DFT results

Pd2AgSb (Fm-3m), (110) surface, 11.4 Å film / PET-MAD-S 1.6 (machine-learned potential) / surface energy 0.85 J/m²
orthorhombic Zn2Cd2SSe3 (#38), Te_Se defect (site 2 of 2), 1 out of 12 / HSE06 (remark: doubtful: it includes the strain energy of another functional's geometry) / substitution energy 0.59 eV
tetragonal Ta-Nb-Pd compound Ta5Nb4Pd (#123), neutral v_Ta defect (next to 8 Nb and 6 Ta), 40-atom supercell / r²SCAN / density of states within about 0.4 eV of the Fermi level 1.070 states/eV per atom
zinc orthosilicate-V, As_Zn defect (site 2 of 3), 1 out of 8 / LDA (remark: doubtful: it includes the strain energy of another functional's geometry) / substitution energy 4.08 eV